Calculated properties

Formula; Space group; Case; Functional; Remark; Result
Al2MgN4Si; Pmn2_1; -; r2SCAN; -; cell volume per atom 10.5 Å3/atom
BrSbTe; Pnma; (0 0 1) slab; r2SCAN+rVV10; -; specific surface energy 0.28 J m⁻²
Au2TcTl5; P-1; -; r2SCAN; -; total magnetic moment per atom 0.00 μB/atom
Fe4Ni8Th; I4/mmm; double counting: fixed, kelvin: 600; r2SCAN+DMFT at 600 K with a fixed double counting, paramagnetic; -; "paramagnetic DMFT band gap 0.0 eV; maximum persistent local moment μ_loc (one Cartesian component, paramagnetic DMFT) 2.18 Bohr magnetons; largest equal-time local moment ⟨m_z²⟩^(1/2) from dynamical mean-field theory (DMFT) 2.55 Bohr magnetons"
Ca2MoCu; P2/m; -; r2SCAN; the magnetic order is undecided; total magnetic moment per atom 0.01 μB/atom
CuLa2O6Tc; P2_1/c; -; r2SCAN+U; -; "energy lowering from the trial's own spin structure to the most stable one found, whether collinear or non-collinear 0.0 meV per magnetic atom; frozen-geometry noncollinear (NCL) energy gain 0.0 meV per magnetic atom; energy gain of noncollinear order over the lowest collinear state 0.0 meV per magnetic atom; energy lowering from the most stable planar or collinear to a non-coplanar spin structure 0.0 meV per magnetic atom; net magnetization μ₀M with unconstrained spin directions 0.18 T; net magnetic moment per magnetic atom with unconstrained spin directions 1.00 Bohr magnetons"
Tl5PbSi3; Cmce; -; r2SCAN; -; enthalpy of formation 0.04 eV atom⁻¹
Fe3Mn12NaNiO36W6; P1; -; r2SCAN+U; -; energy gain of the most stable spin configuration, collinear or otherwise, over ferromagnetic alignment 70 meV per magnetic atom